{"formula": "hexagonal Al2 Ga1 N3", "sg": "P63mc", "case": "under biaxial strain of -1% in the (0001) plane", "xc": "DFT (r2SCAN)", "lowest optical phonon at the zone centre (negative if imaginary) [cm⁻¹]": 80.75, "mean lattice thermal conductivity at 300 K [W/(m K)]": 176.5, "lattice thermal conductivity across the c axis at 300 K [W/(m K)]": 211.8, "lattice thermal conductivity along the c axis at 300 K [W/(m K)]": 106.1, "mean lattice thermal conductivity at 300 K with a single isotope of each element [W/(m K)]": 186.3}
{"formula": "tetragonal Al4 Cu1 Ni1 Rh6", "sg": "I4/mmm", "case": "under biaxial strain of -2.25% in the (100) plane", "xc": "DFT-PBEsol", "magnetic moment [μB per atom]": 0.1}
{"formula": "TiVGe", "sg": "Pmm2", "xc": "WC", "remark": "doubtful: it includes the strain energy of another functional's geometry", "formation energy [eV per atom]": -0.5}
{"formula": "orthorhombic ordered Ga0.4Al0.6P0.8As0.2", "sg": "Imm2", "case": "at a pressure of 2 GPa", "xc": "hybrid DFT (HSE06)", "calculated band gap [eV]": 2.1}
{"formula": "trigonal Hf1 Se2 Sn1 Te2", "sg": "P3m1", "xc": "r²SCAN+rVV10", "density [g/cm³]": 6.807, "mean distance to the nearest neighbour [Å]": 2.773, "lattice constant a [Å]": 3.914, "lattice constant c [Å]": 13.06, "mean distance from the Sn site to its 6 nearest neighbours [Å]": 2.820}
{"formula": "trigonal ordered In0.5Ga0.5Se", "sg": "P3m1", "case": "[11-20], [0001] shear strain component = +4.5%", "xc": "BEEF-vdW", "calculated band gap [eV]": 0.5}
{"formula": "orthorhombic In1 La1 Se3", "sg": "Pnma", "xc": "DFT (r2SCAN)", "remark": "doubtful", "mean electronic relative permittivity": 9.135, "long-wavelength refractive index (mean over directions)": 3.022}
{"formula": "In1 N1", "case": "[1-100], [0001] shear strain component = +1.5%", "xc": "GFN1-xTB (tight binding)", "lowest optical phonon at the zone centre (negative if imaginary) [cm⁻¹]": 67.77}